First-principles data

Formula & Space group & Case & Theory & Remark & Net moment [μB/atom] \\
\hline
tetragonal Ni$_5$PdFe$_2$ & I4/mmm & - & r2SCAN & - & 1.29 \\
trigonal manganese disulphide (MnS$_2$) & P-3m1 & sheet, 2 layers & rVV10 & - & 0.98 \\
cubic ScCoPdAl (110) & F-43m & 8.7 Å film & r2SCAN & - & 0.25 \\
ZrMnGe2 & P4/nmm & (101) surface, 10.4 Å film & HISS & - & 0.98 \\
rhombohedral perovskite lanthanum manganese oxide & - & - & PBEsol & - & 0.73 \\
hexagonal MoCo$_5$ (10-10) & P-62m & 7.5 Å film & r2SCAN+SOC & - & 1.30 \\
monoclinic Co$_2$Ag$_3$Cu$_3$ & C2/m & - & r2SCAN & - & 0.46 \\
monoclinic RhMnNi$_2$Se$_8$ & C2/m & - & rVV10 & not the ground state & 0.22 \\
tetragonal Co$_2$Ni & I4$_1$/amd & - & PBEsol & - & 1.29 \\
hexagonal LiPrGe & P-62m & - & PBEsol & - & 0.67 \\
CuCo2As2O8 & P-1 & - & r2SCAN & - & 0.54 \\
tetragonal WCoPt$_2$ & I4/mmm & - & BEEF-vdW & - & 0.18 \\
monoclinic Rh$_6$CrReAs$_8$ & Cm & - & r2SCAN & - & 0.12 \\
orthorhombic KLaYMnO$_5$ & Imm2 & - & r2SCAN+rVV10 & - & 0.44 \\
NdNi2Sb2 & P4/nmm & - & HSEsol & - & 0.75 \\
tetragonal Mn$_4$Ni$_5$PdCu$_2$ & I4mm & - & PBEsol & - & 1.45 \\